First-principles data

At the HSE06-D3(BJ)//r²SCAN+rVV10 level, the reaction Zr* + 4 F* + 3 HBr(g) → Zr vacancy + ZrFBr3(g) + 3 HF(g) at a top Zr atom (originally bonded to already come out onto the surface, 6.4 Å from its site, and has 6 F) on fluorinated m-ZrO₂(1̄11) with 18.0 F/nm² (on a reconstructed surface, cell area 1.33 nm²) (remark: r2SCAN+rVV10 missed its lab check on which materials etch; the surface has many rebuilt forms, and lower ones may exist; the surface is metastable, as it has a lower form) shows an overall reaction energy per atom removed of 2.79 eV.
According to r²SCAN+rVV10, polar orthorhombic HfO₂ (space group 29) with cation-site Ba at 3.12% and compensating O vacancies on 1.56% of the O sublattice (in-plane lattice fixed to the polar phase's (001) plane at +1% biaxial strain, most stable orientation of this phase, one Hf₃₁BaO₆₃ special quasirandom structure) has a V/N_cation of 33.62 Å³ and a (σxx + σyy)/2 with z along the plane normal, tensile positive of 1.9 GPa.
According to r²SCAN-D4//ωB97X-D3(BJ), the gas-phase dissociative electron attachment e⁻ + GaCl(PH3) → GaCl⁻ + PH3 (remark: not checked against measurements) has an Eth (thermochemical, 0 K) of -0.16 eV.
At the B2GP-PLYP-D3(BJ)//ωB97X-D3(BJ) level, gaseous TaCl4(dmp) (name: tetrachloro(3-dimethylaminopropyl)tantalum) (remark: not checked against measurements) shows a vertical IE of 9.28 eV, an electron affinity at the fixed neutral geometry of 1.50 eV, an EA_ad of 1.80 eV and a VDE of the anion of 2.03 eV.
According to r²SCAN with HSE06 band edges, a Znᵢ center in monoclinic ZrO₂ (space group P2₁/c, #14) (remark: a lower state may be missing; such peaks were too low in GaN) has an emission peak energy for radiative hole capture in charge state 0 of 2.83 eV.
At the r²SCAN+rVV10 level, Co ad-cluster of 4 atoms on Al(111) (most stable cluster geometry obtained, surface reaction not included) (remark: this method missed its lab check; a larger cell may hold a lower, longer shape; rests on an intact structure that is metastable against reacting with the surface; the reference is hcp Co, though this method puts fcc lower) shows an excess energy per atom relative to the bulk metal of 1.05 eV.
At the rev-vdW-DF2 level, adsorbed CH₃CNCH₃ on Al/Sc-terminated Al₃Sc(111) (remark: this method missed its lab check) shows a formation energy referenced to gas-phase CH₄, NH₃ and H₂ of 2.07 eV.
At the r²SCAN+rVV10 level, Al single atom on freestanding graphene with a one-hexagon pore whose 6 edge atoms are singly passivated by F (remark: this method missed its lab check; a lower state that displaces an atom of the sheet isn't counted) shows an adsorption energy at the most stable site, relative to the isolated atom (positive = bound) of 1.03 eV, an energy at the most stable site relative to bulk Al of 2.70 eV and a lowest-energy-site energy with respect to an adatom on the pristine monolayer of 0.04 eV.
At the RPBE on rescaled rev-vdW-DF2 geometries level, F in place of one Si atom 0.3 Å below the Si-terminated C49-TiSi2(021) surface (axes a < c < b, F relaxes off the site) (remark: the same calculation in rev-vdW-DF2 missed its lab check on pure metals; the real surface would probably be partly covered by its own adatoms) shows a F-for-Si substitutional energy with μ(F) = E(HF, gas) − ½E(H₂, gas) and μ(Si) = E(solid Si) per atom of -0.81 eV and a segregation energy ΔE_seg referenced to a like site 5.1 Å beneath the surface (negative values favour this site) of -3.23 eV.
At the HSE06 ΔSCF on r²SCAN+rVV10 geometries level, an N atom (in C6H18HfN3; bonded to 2 C and Hf, and to Zn of the surface; one of 2 alike) of the adsorbed product of the step O-H* + Hf(NMe2)4 → O-Hf(NMe2)3* + HNMe2 on hydroxyl-terminated wurtzite ZnO(0001) with bridging OH at a surface density of 5.6 nm⁻² (adsorbate coverage of 0.92 per nm²) (remark: not checked against measurements; the slab has an unscreened polarization field; the product may have lower forms) shows a N 1s binding energy minus that of N bonded to 2 C and one Hf in Hf(NMe2)4 gas of -2.07 eV.
At the r²SCAN ΔSCF on r²SCAN+rVV10 geometries level, a C atom (in C4H10Al; bonded to 3 H and C; one of 2 alike) of reacted AlEt3 (split into C4H10Al (on Ni) and C2H5 (on Si)) on clean NiSi(010) slab (Miller indices referred to the Pnma cell with b shortest) (adsorbate coverage of 0.89 per nm²) (remark: its lab check passed, but had no case like this; the thin slab distorts; the surface is metastable, as it has a lower form; other products may be lower) shows an EB(C 1s) (EF = 0, calibrated to one experimental line) of 284.48 eV.
At the rev-vdW-DF2 level, an adlayer of CoCp on Al/Co-terminated CoAl(110) (surface cell area 0.91 nm²) shows a work function of the adsorbate-covered surface at 1.1 per nm² of 4.41 eV, an average Bader charge per adsorbate at a coverage of 1.1 nm⁻² of -0.41 e, a work function of the adsorbate-covered surface at 3.3 per nm² of 4.24 eV, an average Bader charge per adsorbate at a coverage of 3.3 nm⁻² of -0.47 e, a work function of the adsorbate-covered surface at 4.4 per nm² of 4.11 eV and an average Bader charge per adsorbate at a coverage of 4.4 nm⁻² of -0.43 e.
According to RPBE + transition-state theory with r²SCAN vibrations, the Zr adatom on Al/Zr-terminated L12 Zr3Al(100) (top atoms shifted to the lowest form found in the cut's own cell) (remark: the same calculation in r2SCAN missed its lab check on pure metals' adatoms; its lowest form is Zr on Al's site plus Al adatom) has a log10 of the single-defect diffusivity in cm² s⁻¹ at 300 °C of -12.0, a common logarithm of the surface mass-transport product δD (cm³/s) in stoichiometric material at 100 °C of -40.2, a common logarithm of the surface mass-transport product δD (cm³/s) in stoichiometric material at 300 °C of -29.3 and a common logarithm of the surface mass-transport product δD (cm³/s) in stoichiometric material at 400 °C of -26.3.
According to DFT (LDA), Al₀.₇₅Sc₀.₂₅N (wurtzite), Hf content 6.25% of cation sites, compensating cation vacancies 2.08% of cation sites ((0001) film, εxx = εyy = -3%, single SQS cell (Al₃₂Sc₁₂Hf₃N₄₈)) (remark: not checked against measurements) has a static dielectric constant perpendicular to c at fixed strain of 9.69 and a static dielectric constant parallel to c at constant strain, ε∥^S of 13.66.
At the DFT-r2SCAN level, the Σ13 (52-70)[0001] symmetric tilt grain boundary in hcp Ru shows a maximum interstitial hole radius (hole center to nearest nucleus) of 2.20 Å.
According to transition-state theory with Eckart tunneling on r²SCAN-D4//ωB97X-D3(BJ), the gas-phase protolysis Mo(N(CH3)2)4 + CH3OH → Mo(N(CH3)2)3(CH3O) + HN(CH3)2 (remark: the same calculation in ωB97M-V missed its lab check on rates) has a log10 of the bimolecular rate constant in cm³/(molecule·s) at 100 °C (high-pressure limit) of -15.6, a log10 of the bimolecular rate constant in cm³/(molecule·s) at 200 °C (high-pressure limit) of -15.3, a log10 of the bimolecular rate constant in cm³/(molecule·s) at 300 °C (high-pressure limit) of -15.1 and a log10 of the bimolecular rate constant in cm³/(molecule·s) at 400 °C (high-pressure limit) of -14.9.
According to r²SCAN + T-matrix and Boltzmann transport, a Mg(C) center in C (space group Fd3̄m, #227) (defect conc. 1E20/cm3, q = +1, 3 unpaired e⁻, excl. free-carrier scattering) (remark: this method missed its lab check on dopants that give free carriers; leaves out scattering by the defect's spin or reorientation) has an average phonon-defect relaxation rate 1/τ at 4 THz, force-constant change only of 1.2 ns⁻¹, an average phonon-defect relaxation rate 1/τ at 6 THz, force-constant change only of 14 ns⁻¹, an average phonon-defect relaxation rate 1/τ at 8 THz, force-constant change only of 630 ns⁻¹, an average phonon-defect relaxation rate 1/τ at 12 THz, force-constant change only of 65 ns⁻¹, an average phonon-defect relaxation rate 1/τ at 16 THz, force-constant change only of 130 ns⁻¹ and an average phonon-defect relaxation rate 1/τ at 24 THz, force-constant change only of 110 ns⁻¹.
At the r²SCAN+rVV10 level, the reaction Al-O + H2O → Al-OH + H-O of one molecule with one Al-O bond in amorphous MgAl2O4 (at one 1.91 Å bond picked as typical, with the attacked Al bonded to 6 O, and the leaving O to 3 Al and 1 Mg at angles of 91°, 95° and 166° to the bond) (remark: a learned potential made the glass; other bonds change too) shows a change in zero-point energy on forming the prereaction complex from the gas-phase molecule and the empty glass of 0.15 eV, a zero-point vibrational energy (ZPVE) correction to the saddle-point energy relative to the free molecule and the gas-free glass of 0.10 eV and a ZPE(products) − ZPE(free reactant molecule) − ZPE(empty glass) of 0.14 eV.
At the DFT-r2SCAN level, an In atom (neighbours O at 2.02, 2.12 and 2.14 Å; H at 1.75 Å; nearest metal Zn at 2.97 Å; 1.75 Å from the defect) at an O vacancy holding one H (charge +1; as H on metal; the missing O was bonded to 2 In and 1 Zn; nearest metals In at 2.1 Å, Zn at 2.5 Å, In at 2.6 Å, Zn at 2.9 Å and Zn at 3.7 Å) in a-InGaZnO₄ (low density, 4.75 g/cc) (remark: not checked against measurements; a learned potential made the glass; without the cell's charged background, about 0.2 eV higher per unit of positive charge; with the core hole its sign may differ) shows an initial-state In 1s core-level binding energy shift relative to the In average in the defect-free film of 0.64 eV and an initial-state In 1s core-level shift (CLS) from the same atom's binding energy in the pristine structure of 0.32 eV.
At the DFT-r2SCAN level, polar orthorhombic (Pca21) ZrO2 with N on 3.12% of the anion sites and H on 3.12% of the anion sites (stress-free Zr₃₂O₆₀N₂H₂ cell, monodomain, 1 = long axis, 3 = polarization direction with fluorite as the nonpolar reference) (remark: not checked against measurements) shows a stiffness coefficient C44 of 81 GPa, a stiffness coefficient C55 of 81 GPa and a stiffness coefficient C66 of 114 GPa.
At the ωB97X-D3(BJ) level, gaseous RhClBr (name: bromochlororhodium) shows a d(Rh–Cl) of 2.208 Å, a d(Rh–Br) of 2.337 Å and a ∠Br–Rh–Cl of 180 deg.
At the DFT-r2SCAN level, wurtzite AlN with Li on 12.5% of the cation sites and Ta on 12.5% of the cation sites (stress-free, one quasi-random Al36Li6Ta6N48 cell) (remark: the gap is narrow, which makes responses unsure) shows a static dielectric constant perpendicular to c at fixed strain of 10.57 and a static dielectric constant parallel to c at constant strain, ε∥^S of 18.83.
According to DD-PBE0 on HSE06 geometries, N on C's site next to interstitial O in 4H-SiC (space group P63mc) (4H polytype, charge 0, spin 1/2, on the quasi-cubic site of C, about Cs symmetry, nucleus: Si with 4 C at 1.88 to 1.89 Å, 2.71 Å from the atom with the most spin, mean of 2 alike) (remark: this charge is never the stable one; the isotropic part lacks core polarization) has a ²⁹Si Fermi contact term of -21.7 MHz and an anisotropic HF interaction constant b for ²⁹Si (defined by A∥ = a + 2b) of -0.84 MHz.
According to PBE0-D3(BJ)//ωB97X-D3(BJ), the gas-phase dissociation Ta(OMe) → Ta + OCH3 (remark: not checked against measurements; includes a large, rough spin-orbit shift; an atom's spin-orbit lowering may be too small) has a bond dissociation energy at 0 K of 4.26 eV.
According to r²SCAN+rVV10, the reaction Ru(EtCp)2 → C14H17Ru* + H* (by C-H scission; Ru(EtCp)2 = bis(ethylcyclopentadienyl)ruthenium) at a full inhibitor layer of pivalic acid (bound by tBuCOOH → C5H9O2* + ½ H2; 3.4 per nm²) on bare Cu(111) (1.48 nm² cell) (remark: not checked against measurements; an unconfirmed saddle; the inhibitors move aside, over an unknown barrier) has a ΔETS (vs. separated reactants) of 1.51 eV, a ΔE‡ (from the adsorbed state) of 2.07 eV and a change in transition-state energy due to the inhibitor (inhibited − uninhibited, most favorable site on each) of 1.55 eV.
According to r²SCAN+rVV10, wurtzite ZnO with Mg on 58.3% of the cation sites (stress-free, one quasi-random Mg28Zn20O48 cell) (remark: not checked against measurements) has a squared thickness-mode coupling factor k_t² of 18.1 %.
At the DFT-HSE06 level, an N atom (bonded to 1 Si at 1.82 Å and 3 Ga at 1.94 to 1.95 Å; 0.7 Å into the Al0.25Ga0.75N from the interface at the N face (000-1) of Al0.25Ga0.75N) in a stack of Al₀.₂₅Ga₀.₇₅N/SiO₂ heterostructure formed on the polar surfaces of Al₀.₂₅Ga₀.₇₅N (remark: one small model of the interface) shows an IAO partial charge on N in the ground state of -0.93 e.
According to r²SCAN+rVV10//rev-vdW-DF2, an adlayer of atomic Ti on Al-terminated γ-TiAl(110) (1.37 nm² cell) (remark: not checked against measurements; the energy of spin polarization is rev-vdW-DF2's; the slab's lower magnetic state isn't used) has an E_f per adsorbate at 0.7 nm⁻² (average, referenced to bulk Ti) of 0.61 eV.
At the r²SCAN+rVV10 level, the reaction Ru(EtCp)2 → C14H17Ru* + H* (by C-H scission; Ru(EtCp)2 = bis(ethylcyclopentadienyl)ruthenium) at a full inhibitor layer of bis(dimethylamino)dimethylsilane (bound by SiMe2(NMe2)2 → SiC6H17N2* + ½ H2; 2.0 per nm²), less one molecule per cell, on clean Mo(110) surface (1.54 nm² supercell) (remark: not checked against measurements; an unconfirmed saddle; the inhibitors move aside, over an unknown barrier) shows a ΔETS (vs. separated reactants) of -2.15 eV and a change in transition-state energy due to the inhibitor (inhibited − uninhibited, most favorable site on each) of 0.94 eV.
According to rev-vdW-DF2 with HSE06 band edges, a B(Te) center in ZnTe (space group F4̄3m, #216) (each chemical potential set to the energy per atom of the pure element) (remark: not checked against measurements) has a midgap formation energy of 3.91 eV and a most stable charge state with the Fermi level at midgap of -2 e.
At the DFT-PBEsol level, polar orthorhombic HfO₂ (space group 29) with cation-site Ca at 3.12% and compensating O vacancies on 1.56% of the O sublattice (stress-free, single Hf₃₁CaO₆₃ special quasirandom structure, collective polarization reversal through the nonpolar tetragonal intermediate) (remark: not checked against measurements) shows a polarization switching barrier of 61.1 meV per formula unit, a relative energy of the reversed state (initial state = 0, dopants not redistributed) of 15.2 meV per formula unit and a ferroelectric polarization Ps along c, half of the total reversal 2P_s of 49.9 μC/cm².
According to HSE06 on r²SCAN geometries, a Zn atom (bonded to 4 O at 1.95 to 2.04 Å) in amorphous indium zinc oxide with an atomic In:Zn ratio of 2:1 (sample 1, generated by quenching, no defect introduced) (remark: such values missed their lab check; a learned potential made the glass; the sign means little, as η is near 1) has a ⁶⁷Zn C_Q of -15.0 MHz.